- SrZn$_{2}$P$_{2}$ [P$\bar{3}$m1, no. 164]: r2SCAN meta-GGA density 4.55 g/cm³, cohesive energy 3.14 eV/atom
- W$_{4}$Os [I4/m, no. 87]: r2SCAN meta-GGA net moment 0.0 μB per atom